Q: What does ωB97X-D3(BJ) give for gaseous i-C3F7CN (name: heptafluoroisobutyronitrile)?
A: The zero-point energy is 1.313 eV.

Task: estimate the ωB97X-D3(BJ) result for gaseous Al(acac)2 (name: bis(acetylacetonato)aluminium).
Answer: zero-point energy 6.201 eV

Task: estimate the ωB97X-D3(BJ) result for gaseous PdH⁻ (singlet, anion of: palladium monohydride).
Answer: zero-point energy 0.113 eV and harmonic wavenumber 1830 cm-1

Q: What does ωB97X-D3(BJ) give for gaseous VCl3(OEt)⁻ (triplet, anion of: trichloro(ethoxo)vanadium)?
A: The zero-point energy is 2.013 eV.

Task: estimate the ωB97X-D3(BJ) result for gaseous ZrF4(AsH3)⁻ (doublet, anion of: (arsine)tetrafluorozirconium).
Answer: zero-point energy 0.811 eV

Q: What does ωB97X-D3(BJ) give for gaseous TaO(OH)2⁻ (singlet, anion of: dihydroxooxotantalum)?
A: The zero-point energy is 0.749 eV, the lowest harmonic wavenumber is 102 cm-1 and the highest harmonic wavenumber is 3917 cm-1.

Q: What does ωB97X-D3(BJ) give for gaseous MnO⁻ (quintet, anion of: manganese monoxide)?
A: The zero-point energy is 0.050 eV and the harmonic wavenumber is 800 cm-1.

Task: estimate the ωB97X-D3(BJ) result for gaseous W(iPr)Cl5 (name: pentachloro(isopropyl)tungsten).
Answer: zero-point energy 2.763 eV

Task: estimate the ωB97X-D3(BJ) result for gaseous SiH2(nBu)⁻ (singlet, anion of: butyldihydridosilicon).
Answer: zero-point energy 3.708 eV

Q: What does ωB97X-D3(BJ) give for gaseous ReF2⁻ (quintet, anion of: rhenium difluoride)?
A: The zero-point energy is 0.085 eV.

Q: What does ωB97X-D3(BJ) give for gaseous TiCl3(NCO) (name: trichloro(isocyanato)titanium)?
A: The zero-point energy is 0.489 eV, the lowest harmonic wavenumber is 12 cm-1 and the highest harmonic wavenumber is 2338 cm-1.

Q: What does ωB97X-D3(BJ) give for gaseous SiCl(NMe2)2⁻ (singlet, anion of: chlorobis(dimethylamido)silicon)?
A: The zero-point energy is 4.511 eV.

Q: What does ωB97X-D3(BJ) give for gaseous SiFI3 (name: fluorotriiodosilane)?
A: The zero-point energy is 0.172 eV, the lowest harmonic wavenumber is 73 cm-1 and the highest harmonic wavenumber is 907 cm-1.

Q: What does ωB97X-D3(BJ) give for gaseous Hf(NMe2)3(NEtMe)⁺ (doublet, cation of: tris(dimethylamido)(ethylmethylamido)hafnium)?
A: The zero-point energy is 9.720 eV.

Q: What does ωB97X-D3(BJ) give for gaseous TaO(OH)3⁻ (doublet, anion of: trihydroxooxotantalum) (remark: the ion is at best metastable)?
A: The zero-point energy is 1.105 eV, the lowest harmonic wavenumber is 105 cm-1 and the highest harmonic wavenumber is 3962 cm-1.

Q: What does ωB97X-D3(BJ) give for gaseous WCl5(SMe2) (name: pentachloro(dimethyl sulfide)tungsten)?
A: The zero-point energy is 2.334 eV.